Sc-doped rutile TiO2 with 2 Sc replacing Ti and 1 O vacancy per 8 formula units, (101) film strained to lattice-match IrO2, minimum-energy configuration among those sampled, P1 space group
functional: r2SCAN+rVV10
remark: not checked against measurements; the film keeps a shear from its dopants' order
in-plane strain imposed via the basal lattice parameter (positive = tensile): -3.52 %
c-parameter misfit strain imposed on the film plane (+ tensile, − compressive): 3.47 %